[LAK on r²SCAN geometries] amorphous In-Ga-Zn-O (In:Ga:Zn = 5:1:6), O atom (bonded to 1 In, 1 Ga and 1 Zn at 1.79 to 2.05 Å), defect-free quenched configuration #6 (remark: such values missed their lab check; a learned potential made the glass): nuclear quadrupole coupling constant C_Q of ¹⁷O = 4.59 MHz
[LAK on r²SCAN geometries] amorphous In-Ga-O with In:Ga = 2:1, O atom (bonded to 3 Ga at 1.85 to 1.87 Å), defect-free quenched configuration #5 (remark: such values missed their lab check; a learned potential made the glass): nuclear quadrupole coupling constant C_Q of ¹⁷O = 4.79 MHz
[LAK on r²SCAN geometries] amorphous In-Zn-O with In:Zn = 1:1, O atom (bonded to 2 In and 2 Zn at 2.00 to 2.17 Å), defect-free quenched configuration #7 (remark: such values missed their lab check; a learned potential made the glass): nuclear quadrupole coupling constant C_Q of ¹⁷O = -2.29 MHz
[r²SCAN with semicore states] amorphous In-Ga-Zn-O (In:Ga:Zn = 5:1:3), O atom (bonded to 1 In, 1 Ga and 2 Zn at 1.90 to 2.17 Å), defect-free quenched configuration #6 (remark: such values missed their lab check; a learned potential made the glass): nuclear quadrupole coupling constant C_Q of ¹⁷O = 2.86 MHz
[LAK on r²SCAN geometries] amorphous Ga-Zn oxide (Ga:Zn = 2:1), O atom (bonded to 2 Ga and 2 Zn; 3.61 Å from the defect) at interstitial H (charge -1; as a hydroxyl; nearest metals Zn at 2.3 Å, Ga at 2.4 Å, Ga at 2.5 Å, Zn at 2.6 Å and Ga at 3.3 Å) (remark: such values missed their lab check; a learned potential made the glass; it may ionize in a larger cell; metals trap two of the electrons): nuclear quadrupole coupling constant C_Q of ¹⁷O = 3.86 MHz
[r²SCAN] amorphous In-Ga-Zn oxide (In:Ga:Zn = 3:2:1), O atom (bonded to 2 In and 1 Ga; 3.04 Å from the defect) at an O vacancy holding one H (charge +1; as H on metal; the missing O was bonded to 1 Ga and 3 Zn; nearest metals Ga at 1.8 Å, Zn at 2.1 Å, Zn at 2.4 Å, Zn at 2.5 Å and In at 3.2 Å) (remark: such values missed their lab check; a learned potential made the glass): nuclear quadrupole coupling constant C_Q of ¹⁷O = 5.11 MHz, η (EFG) = 0.64
[HSE06 on r²SCAN geometries] amorphous In-Zn-O with In:Zn = 1:5, O atom (bonded to 2 In and 2 Zn; 3.12 Å from the defect) at an O vacancy (charge 0; the missing O was bonded to 1 In and 3 Zn; nearest metals In at 2.1 Å, Zn at 2.2 Å, Zn at 2.5 Å, Zn at 2.7 Å and Zn at 3.1 Å) (remark: such values missed their lab check; a learned potential made the glass; it may ionize in a larger cell): nuclear quadrupole coupling constant C_Q of ¹⁷O = 2.91 MHz
[LAK on r²SCAN geometries] amorphous In-Ga-O with In:Ga = 1:5, O atom (bonded to 1 In and 2 Ga; 3.72 Å from the defect) at an O vacancy holding two H (charge +2; as one H on metal and a hydroxyl; the missing O was bonded to 1 In and 2 Ga; nearest metals Ga at 1.8 Å, Ga at 1.9 Å, In at 2.5 Å, Ga at 3.2 Å and Ga at 3.6 Å) (remark: such values missed their lab check; a learned potential made the glass): nuclear quadrupole coupling constant C_Q of ¹⁷O = 5.07 MHz